Simulation summary

crystal  case  method  remark  ΔE_rxn (separated reactants → adsorbed products) [eV]
bare (0001) face of ruthenium  reaction SiH(NMe2)3 → Si(NMe2)3* + H* (SiH(NMe2)3 = tris(dimethylamino)silane) at a full inhibitor layer of aniline (bound by aniline → C6H6N* + ½ H2; 1.9 per nm²), less one molecule per cell,, cell footprint 1.57 nm²  optB88-vdW//r²SCAN+rVV10  not checked against measurements  -2.56